DFT results

[r2SCAN+rVV10] KCdInCl4 (P21/m): ⟨q_Bader⟩(K) = 0.86 e, ⟨q_Bader⟩(Cd) = 1.11 e, ⟨q_Bader⟩(In) = 0.83 e, ⟨q_Bader⟩(Cl) = -0.70 e
[r2SCAN] Au4Sn5Bi (Immm): Fermi-level DOS projected onto Au 5d orbitals (per eV per Au atom) = 0.098, Fermi-level DOS projected onto Sn 5s orbitals (per eV per Sn atom) = 0.084, Fermi-level DOS projected onto Sn 5p orbitals (per eV per Sn atom) = 0.45, Fermi-level DOS projected onto Bi 6s orbitals (per eV per Bi atom) = 0.020, Fermi-level DOS projected onto Bi 6p orbitals (per eV per Bi atom) = 1.08
[r2SCAN+rVV10] Rb3Y3NpSe8 (R-3m): principal EFG component Vzz at the Rb site = -4.99 ×10²¹ V/m², asymmetry parameter of the electric field gradient at Rb = 0.46, Rb NQCC (absolute value) = 16.1 MHz, highest-frequency Rb NQR line = 8.34 MHz, principal EFG component Vzz at the Y site = 1.39 ×10²¹ V/m², asymmetry parameter of the electric field gradient at Y = 0.11
[r2SCAN] V5Ni7 (C2/m): atomic volume = 11.4 Å³/atom
[r2SCAN] AuInZrS3 (Cmcm): density of states effective mass for electrons = 0.98 m₀, Nc at room temperature = 2.4e+19 per cm³, splitting between the lowest and second-lowest conduction bands = 0.00 eV, effective mass of holes = 0.44 m₀, valence-band density-of-states effective mass = 0.77 m₀, hole effective density of states (Nv) at room temperature = 1.7e+19 per cm³
[HSE06] NaErO2 (R-3m) (remark: 4f levels left out): computed smallest valence-to-conduction band separation at the same k-point = 5.88 eV
[r2SCAN] Na2SnH2F8 (C2/m): energy separation ΔE to the next valence band = 0.17 eV
[r2SCAN+U] BiMnO3 (P21/c): atomic volume = 12.3 Å³/atom